We ran r²SCAN on amorphous Fe₇₀Zr₅Si₂₀P₅ (at.%) (remark: a learned potential made the glass) and found that its harmonic heat capacity (100 K) is 0.240 J/(g K), its harmonic heat capacity (150 K) is 0.336 J/(g K), its harmonic heat capacity (200 K) is 0.390 J/(g K), its harmonic heat capacity (250 K) is 0.420 J/(g K), its harmonic heat capacity (300 K) is 0.439 J/(g K) and its harmonic heat capacity (400 K) is 0.460 J/(g K).
We ran r2SCAN+rVV10 on amorphous (HfO₂)₀.₇₅₈(Nb₂O₅)₀.₂₄₂ (remark: a learned potential made the glass) and found that its Cahill-Pohl minimum thermal conductivity at 300 K is 0.85 W/(m K), its Cahill-Pohl minimum thermal conductivity at high temperature is 0.93 W/(m K), its longitudinal speed of sound is 4.49 km/s and its transverse speed of sound is 2.38 km/s.
We ran r²SCAN on amorphous Fe₅₀Ta₅₀ (remark: a learned potential made the glass) and found that its harmonic heat capacity (500 K) is 0.206 J/(g K) and its harmonic heat capacity (600 K) is 0.208 J/(g K).
When amorphous Co₄₂Fe₃₈B₂₀ (at.%) is calculated with r²SCAN (remark: a learned potential made the glass; this method failed its lab check), the vibrational thermal conductivity at 300 K is 0.93 W/(m K).
We ran HSE on Li on Ga's site in amorphous Ga2O3 (mean over sites) (remark: this method failed its lab check; a learned potential made the glass) and found that its transition level above valence band (0/-1) is 1.92 eV, its transition level below conduction band (0/-1) is 1.83 eV, its transition level above valence band (-1/-2) is 1.32 eV, its transition level below conduction band (-1/-2) is 2.43 eV, its transition level above valence band (0/-2) is 1.62 eV and its transition level below conduction band (0/-2) is 2.13 eV.
We ran r2SCAN+rVV10 on amorphous Ge₈Sb₅₆S₃₆ (at.%) (remark: a learned potential made the glass; this method failed its lab check; its conductivities tend to be low) and found that its Allen-Feldman thermal conductivity (100 K) is 0.146 W/(m K), its Allen-Feldman thermal conductivity (150 K) is 0.156 W/(m K), its Allen-Feldman thermal conductivity (200 K) is 0.160 W/(m K), its Allen-Feldman thermal conductivity (250 K) is 0.162 W/(m K), its Allen-Feldman thermal conductivity (400 K) is 0.165 W/(m K) and its Allen-Feldman thermal conductivity (500 K) is 0.166 W/(m K).
We ran r2SCAN+rVV10 on amorphous SnO₂–In₂O₃–ZnO (73.9 mol% SnO₂, 13.6 mol% In₂O₃, 12.5 mol% ZnO) (remark: a learned potential made the glass; this method failed its lab check; its conductivities tend to be low) and found that its Allen-Feldman thermal conductivity (100 K) is 0.433 W/(m K), its Allen-Feldman thermal conductivity (150 K) is 0.577 W/(m K), its Allen-Feldman thermal conductivity (200 K) is 0.678 W/(m K), its Allen-Feldman thermal conductivity (250 K) is 0.749 W/(m K), its Allen-Feldman thermal conductivity (400 K) is 0.859 W/(m K) and its Allen-Feldman thermal conductivity (500 K) is 0.892 W/(m K).
We ran r2SCAN+rVV10 on amorphous (TiO₂)₀.₇₄₃(Nb₂O₅)₀.₀₄₇(TeO₂)₀.₂₀₉ (remark: a learned potential made the glass) and found that its mean Born charge (Nb) is 6.34 e, its mean Born charge (O) is -2.55 e, its mean Born charge (Te) is 4.67 e and its mean Born charge (Ti) is 5.24 e.